Computed values

bare zinc-blende ZnS(110), Cl atom (bonded to Si, and to Zn of the surface) of intact adsorbed SiMe3Cl, coverage 0.82 per nm² / r2SCAN ΔSCF on r2SCAN+rVV10 geometries (remark: not checked against measurements) / ΔBE(Cl 2p3/2) relative to gas-phase (CH3)3SiCl (Cl bonded to Si): -0.06 eV / initial-state part of the Cl 2p3/2 shift (relative to Cl bonded to Si in gaseous SiMe3Cl): 1.52 eV / final-state (screening) part of the Cl 2p3/2 shift (relative to Cl bonded to Si in gaseous SiMe3Cl): -1.58 eV
shorted capacitor of tetragonal (P4mm) BaTiO3 (001) on SrO-ended SrRuO3(001) and under Al(001), 17 cation planes thick, ending in TiO2, cubic perovskite SrRuO3 and fcc Al strained to fit the film, abrupt single-domain model, polarized away from the top interface, reached by spontaneous reversal from the opposite polarity, planes counted from the interface that the polarization points away from / r2SCAN+rVV10 (remark: not checked against measurements; an electrode reconstructed) / average cation Bader charge in cation layer 1: 2.05 e / average cation Bader charge in cation layer 2: 1.57 e / average cation Bader charge in cation layer 3: 2.26 e / average cation Bader charge in cation layer 4: 1.56 e / average cation Bader charge in cation layer 5: 2.27 e / average cation Bader charge in cation layer 6: 1.56 e